Sc4Co5RhSn4 [Pm] | DFT (PBEsol) | density of states within about 0.4 eV of the Fermi level: 0.721 states/eV per atom | energy of mixing from Sc2Rh3Sn2 and Sc2Co3Sn2 in the R3m structure: 4.208 meV/atom
ScPtAl [Pnma], neutral scandium-on-platinum antisite defect, 24-atom cell | MS-B86bl | density of states within about 0.4 eV of the Fermi level: 0.576 states/eV per atom
RuFeIrSi [F-43m] | TM | density of states within about 0.4 eV of the Fermi level: 0.683 states/eV per atom | spin polarisation near the Fermi level: -58.16 % | largest spin moment on one atom: 3.076 μB
FeCoSi [Pnma] | r2SCAN meta-GGA | density of states within about 0.4 eV of the Fermi level: 0.706 states/eV per atom | spin polarisation near the Fermi level: -50.09 % | largest spin moment on one atom: 2.302 μB
Ti3Cu4 [I4/mmm], bismuth substituting for titanium (10-fold site), 1 in 15 | DFT (PBEsol) | density of states within about 0.4 eV of the Fermi level: 0.487 states/eV per atom | net spin moment of the cell: 0.000 μB | largest spin moment on one atom: 0.000 μB
Sr5Ge2Sb [Fmmm], neutral vacancy on the germanium sublattice, 32-atom cell | r²SCAN+SOC | density of states within about 0.4 eV of the Fermi level: 0.393 states/eV per atom
LuY2Fe3Co6 [R-3m] | r2SCAN meta-GGA | density of states within about 0.4 eV of the Fermi level: 0.703 states/eV per atom | spin polarisation near the Fermi level: -53.61 % | largest spin moment on one atom: 2.775 μB
η-Ti3Cu3O, silver substituting for copper (6-fold site), 1 in 12 | r²SCAN+rVV10 | density of states within about 0.4 eV of the Fermi level: 0.841 states/eV per atom